DFT results

At the SG4 level, the (100) surface of LaCuNiGe2 (space group I-4m2) (6.3 Å film) (remark: doubtful) shows a density of states N(E) averaged over approximately EF ± 0.2 eV of 0.680 states/eV per atom.

At the HSE12s level, Sn3InIr2Ca2(010) surface (space group Cm) (thickness t = 8.7 Å) shows a density of states N(E) averaged over approximately EF ± 0.2 eV of 0.459 states/eV per atom.

According to GGA-PBEsol, Sn6PdPt2 (space group P-3m1) has a density of states N(E) averaged over approximately EF ± 0.2 eV of 0.349 states/eV per atom.

At the HSE06 level, Pd3W (space group I4/mmm) shows a density of states N(E) averaged over approximately EF ± 0.2 eV of 0.488 states/eV per atom and an average band velocity magnitude at EF of 5.416 10⁵ m/s.

According to r²SCAN, La3B2N4(100) surface (space group Immm) (thickness t = 5.4 Å) (remark: doubtful: the cells may differ in a second way, such as a distortion that only some of them made, so their differences needn't come from the stated change) has a density of states N(E) averaged over approximately EF ± 0.2 eV of 0.370 states/eV per atom.

According to vdW-DF3-opt1, AlCuBaSi2(100) surface (space group I-4m2) (thickness t = 8.7 Å) has a density of states N(E) averaged over approximately EF ± 0.2 eV of 0.344 states/eV per atom.

At the LDA level, Sc2MgSe(11-20) surface (space group R-3m) (thickness t = 3.6 Å) shows a density of states N(E) averaged over approximately EF ± 0.2 eV of 1.497 states/eV per atom.

According to r2SCAN+SOC, Au2MgCa(11-20) surface (space group R-3m) (thickness t = 11.6 Å) has a density of states N(E) averaged over approximately EF ± 0.2 eV of 0.400 states/eV per atom.